Computed values

With PBEsol on rescaled r²SCAN geometries, we obtain for migration of the N interstitial in iridium oxide (IrO2) in P42/mnm (in its equilibrium configuration N kicks out a host O atom and occupies its site) (remark: not checked against measurements) a migration barrier for 3D diffusion without ZPE correction of 2.36 eV and an Em for 3D diffusion (incl. r2SCAN ZPE) of 2.30 eV.